Crystal  Functional  Remark  Result
one O atom on free-standing graphene with a six-atom hole (one ring) whose 6 rim atoms each carry one F  RPBE-D3(0) on r2SCAN+rVV10 geometries  r2SCAN+rVV10 missed the one such barrier measured; only between two bound sites, not for getting free; partly strain, at r2SCAN+rVV10's lattice constant  barrier to cross the sheet from the site where it first adsorbs 0.79 eV
lone magnesium atom on a free-standing one-layer 1H-WSe2 membrane with a small pore of two neighbouring missing Se columns  r2SCAN+rVV10  not checked against measurements; a trap on the path costs more to leave; leaving the opening costs more  activation energy for penetration of the sheet from the site where it lands 1.60 eV